Simulation summary

r²SCAN run on Pt3Pb2Se2 (Cmcm) finished: shortest Pt–Se bond length = 2.43 angstrom, shortest Pt–Pb bond length = 2.77 angstrom
r²SCAN shifted to the HSE06 gap run on AgMg5O6 (C2/m, #12) finished: refractive index in the long-wavelength limit = 2.01, high-frequency relative permittivity = 4.04, n(589 nm) = 2.59, Δn(λ → ∞) = 0.381, birefringence (λ = 589 nm) = 1.374, direct optical absorption onset E_onset at 1 μm⁻¹ = 2.17 eV
r²SCAN run on S5Ta3 (P1, #1) finished: elastic constant C44 = 66.0 GPa, elastic constant C55 = 77.2 GPa, elastic constant C66 = 62.3 GPa, elastic constant C14 = 6.6 GPa, elastic constant C15 = -0.7 GPa, elastic constant C16 = 2.7 GPa
r²SCAN run on Hf2IrSi2 (Immm, #71) finished: average Bader charge of Hf = 1.56 e, average Bader charge of Ir = -2.24 e, average Bader charge of Si = -0.44 e